First-principles data

Crystal & Space group & Method & Result \\
\hline
Al6GaCu10 & P-31m & r2SCAN & resistivity times mean free path along worst axis 13.8 ×10⁻¹⁶ Ω m² \\
Pd3Ru3V2 & Pmmm & r2SCAN & resistivity times mean free path along worst axis 15.9 ×10⁻¹⁶ Ω m² \\
Pt3Pa2Li & C2/m & r2SCAN & resistivity times mean free path along worst axis 22.1 ×10⁻¹⁶ Ω m² \\
Zn2HfSc2 & Cmcm & r2SCAN & resistivity times mean free path along worst axis 40.2 ×10⁻¹⁶ Ω m² \\
dihafnium silicide & Pnma & r2SCAN & resistivity times mean free path along worst axis 17.6 ×10⁻¹⁶ Ω m² \\
Pt2HfSc2 & P4/mbm & r2SCAN & resistivity times mean free path along worst axis 18.9 ×10⁻¹⁶ Ω m² \\
K2PaPuSe4 & P2/m & r²SCAN+rVV10 & resistivity times mean free path along worst axis 240 ×10⁻¹⁶ Ω m²; spin polarisation of current 100 % \\
AuMo2Hf3 & P4/mmm & r2SCAN & resistivity times mean free path along worst axis 19.7 ×10⁻¹⁶ Ω m² \\